At the PBE level, KCrS2 (R-3m) shows a magnetic moment per atom of 0.75 μB per atom. According to HSE06, Na2HgSnTe4 (I-42m, no. 121) has a magnetic moment per atom of 0.00 μB per atom. According to r²SCAN, Ca$_{5}$SiAs$_{2}$ (Ama2, no. 40) has a magnetic moment per atom of 0.00 μB per atom. According to r²SCAN+U, Sc3V2F15 (Pm) has a magnetic moment per atom of 0.00 μB per atom.